DFT results

V5Se2S6 in C2/m, No. 12 was studied in r2SCAN, where its maximum on-site magnetic moment equals 1.80 μB, its magnetisation μ0M equals 0.44 T and its energy gain of the FM state over the most stable alternative spin configuration equals 6 meV per magnetic atom.
barium cobalt fluoride (BaCoF6) in R-3m, No. 166 was studied in r2SCAN+U, where its maximum on-site magnetic moment equals 0.90 μB, its magnetisation μ0M equals 0.00 T and its energy gain of the FM state over the most stable alternative spin configuration equals -1 meV per magnetic atom.
intermetallic Co2GaSn in Fm-3m, No. 225 was studied in r2SCAN, where its maximum on-site magnetic moment equals 0.89 μB, its magnetisation μ0M equals 0.33 T, its abs((N_↑ − N_↓)/(N_↑ + N_↓)) at EF equals 19 % and its energy gain of the FM state over the most stable alternative spin configuration equals 57 meV per magnetic atom.
Sr2EuTaO6 in R-3 was studied in r2SCAN (remark: the magnetic order is undecided), where its maximum on-site magnetic moment equals 5.92 μB, its magnetisation μ0M equals 0.48 T and its energy gain of the FM state over the most stable alternative spin configuration equals 1 meV per magnetic atom.
Within r2SCAN, intermetallic CaLa12Ni6 in Im-3, No. 204 (remark: the magnetic order is undecided) is found to have a maximum on-site magnetic moment of 0.18 μB, a magnetisation μ0M of 0.03 T and an abs((N_↑ − N_↓)/(N_↑ + N_↓)) at EF of 4 %.
barium ruthenium boride (BaRuB) in P4/nmm, No. 129 was studied in vdW-DF3-opt2, where its maximum on-site magnetic moment equals 0.07 μB, its magnetisation μ0M equals 0.07 T and its abs((N_↑ − N_↓)/(N_↑ + N_↓)) at EF equals 11 %.
Ru2MnAl in Fm-3m was studied in r2SCAN, where its maximum on-site magnetic moment equals 2.97 μB, its magnetisation μ0M equals 0.00 T, its abs((N_↑ − N_↓)/(N_↑ + N_↓)) at EF equals 0.00 % and its energy gain of the FM state over the most stable alternative spin configuration equals -67 meV per magnetic atom.
Within r2SCAN, intermetallic LiIr3 in P63/mmc, No. 194 (remark: the magnetic order is undecided) is found to have a maximum on-site magnetic moment of 0.38 μB, a magnetisation μ0M of 0.26 T, an abs((N_↑ − N_↓)/(N_↑ + N_↓)) at EF of 31 % and an energy gain of the FM state over the most stable alternative spin configuration of 4 meV per magnetic atom.